| crystal | symmetry | case | functional | remark | result |
|---|---|---|---|---|---|
| α-Al$_2$O$_3$ | - | O interstitial neighboring a La dopant on an Al site (O$_{i}$–La$_{Al}$), C1 geometry, q = 0 | HSE06 at r2SCAN's lattice | - | O-O bond distance at the defect site 1.405 angstrom |
| GaN(0001) with H background coverage around the reaction site | - | reaction H2O(g) + Cl* → OH* + HCl(g) (exchange with a surface group; the molecule's H atom bonds to the surface group's Cl atom, and the rest of the molecule stays on the surface) at a surface Ga atom, 0.75 ML H coverage, H on an adjacent Ga, 1.05 nm² surface cell | ωB97M-V//r2SCAN+rVV10 | not checked against measurements; no saddle was found | activation energy from the adsorbed state 2.48 eV |
| MgO | - | Ti dopant on a Mg site neighboring a B dopant on a Mg site (TiMg–BMg), charge -1, spin 1, about Cs symmetry, nucleus: O with 1 B at 1.35 Å, 4 Mg at 2.02 to 2.26 Å and 1 Ti at 2.28 Å, 2.28 Å from the atom with the most spin | DFT-HSE06 | - | p contribution to the site's PAW-sphere spin magnetisation 0.015 electrons |
| SiHCl$_3$* → SiHCl$_2$* + Cl* on NiSi$_2$(111), Si-terminated, 1.7 PF$_3$ nm⁻² precoverage | - | 1.15 nm² of surface per periodic cell | rev-vdW-DF2 | not checked against measurements; an adsorbed state may be short-lived | surface reaction energy ΔE, each adsorbate in its own cell -1.09 eV |
| TaN(001)/m-HfO$_2$(001)/TaN(001) stack | - | O atom (bonded to 1 Al at 1.81 Å and 2 Hf at 1.96 to 2.12 Å; bonded to the added Al; 2.0 Å into the monoclinic HfO2(001) from the electrode's outer plane) at Al on Ta's site (0.3 Å outside the electrode's outer plane) in a stack | r2SCAN ΔSCF | atoms' shifts narrowly missed their lab check; one small model of the interface; the stack has a lower, rebuilt form; includes a wider rearrangement of the stack | XPS binding-energy shift of O 1s from the same atom's defect-free value 0.94 eV |
| polar orthorhombic (Pca21) ZrO2 with Sn on 6.25% of the cation sites | - | (111) film at 0% biaxial strain, one quasi-random Zr30Sn2O64 cell | r2SCAN+rVV10 | - | mass density ρ 6.124 g/cm³; effective frequency of the polar phonons 304 cm-1 |
| Al$_2$O$_3$ on InGaZnO$_4$ (both amorphous) | - | O atom (bonded to 1 S at 1.61 Å and 2 Ga at 1.96 to 2.05 Å; bonded to the added S; 2.5 Å into the amorphous InGaZnO4 from the interface) at an O vacancy with added S (charge +6; 2.3 Å into the amorphous InGaZnO4 from the interface) in a stack | PBEsol ΔSCF on HSE06 geometries | atoms' shifts narrowly missed their lab check; one small model of the interface; includes a wider rearrangement of the stack; an unsure alignment; atoms move off their sites; the passivant doesn't stay bonded at the defect | XPS binding-energy shift of O 1s from the same atom's defect-free value 2.75 eV; O 1s ΔBE, initial-state part (with defect minus without, same atom) 2.84 eV; final-state (screening) contribution to the O 1s binding energy shift relative to the same atom in the defect-free structure -0.09 eV |
| aqueous cleavage of the Si-O bond of Si(OH)3-OC(O)CH3 (a cluster model of deposited SiO2) by water (helped by H3PO4) | - | 3 extra explicit H2O, [etchant] = 1 M, associative pathway | LC-ωPBE-D3(BJ)/SMD//B3LYP-D4 | this method missed its lab check; in ωB97M-V/SMD it lies below a neighboring minimum, so is no barrier from that side | relative Gibbs energy of TS2 (hydrogen transfer, 25 °C, separated reactants as zero) 30.5 kJ mol⁻¹ |
| fluorinated β-Ga$_2$O$_3$ (010) surface with an F coverage of 11.6 nm⁻² | - | ligand transfer F* + SiH2Cl2 → Cl* + SiH2FCl, which hands Cl to a top Ga atom (originally bonded to 3 F and 2 O), simulation cell with a 1.37 nm² cross-section parallel to the surface | transition-state theory on HSE06-D3(BJ)//r2SCAN+rVV10 | r2SCAN+rVV10 missed its lab check on barriers; a lower path may exist; the surface is metastable, as it has a lower form | log10 of the unimolecular rate constant in s⁻¹ at 150 °C, adsorbed state to transition state 11.9; log10 of the unimolecular rate constant in s⁻¹ at 250 °C, adsorbed state to transition state 12.0; log10 of the unimolecular rate constant in s⁻¹ at 350 °C, adsorbed state to transition state 12.1 |
| Al | Fm$\bar{3}$m, no. 225 | Co-O pair (Co on Al's site and interstitial O), supercell of 108 sites, d$_{pair}$ = 2.10 Å, no host neighbors in common, CN(O–Al) = 3 | RPBE on rescaled r2SCAN geometries | not checked against measurements; too high if the lone guest has a lower state with a moment | pair binding energy (positive when binding is favorable) -0.376 eV |
| gaseous IrCp(CO)(PF3) | - | name: carbonyl(cyclopentadienyl)(trifluorophosphine)iridium | G0W0@ωB97X-D3(BJ)//ωB97X-D3(BJ) | not checked against measurements | binding energy of occupied level 19, counted from the highest, with levels of like energy grouped 18.5 eV; binding energy of occupied level 20, counted from the highest, with levels of like energy grouped 18.8 eV; binding energy of occupied level 21, counted from the highest, with levels of like energy grouped 18.9 eV; binding energy of occupied level 22, counted from the highest, with levels of like energy grouped 18.9 eV; binding energy of occupied level 23, counted from the highest, with levels of like energy grouped 19.0 eV; binding energy of occupied level 24, counted from the highest, with levels of like energy grouped 22.3 eV |
| AlN | - | Zn dopant on an Al site neighboring a C dopant on a N site (ZnAl–CN), charge -1, spin 1/2, about C3v symmetry, nucleus: Zn with 3 N at 2.00 Å and 1 C at 2.12 Å, part of the defect, 2.12 Å from the atom with the most spin | DFT-HSE06 | - | C$_Q$(⁶⁷Zn) 30.3 MHz; EFG asymmetry parameter η 0.00; Voronoi spin population of the atom 0.107 electrons; PAW-sphere s spin population of the atom 0.005 electrons; p contribution to the site's PAW-sphere spin magnetisation 0.059 electrons; d-orbital spin population in the atom's PAW sphere 0.031 electrons |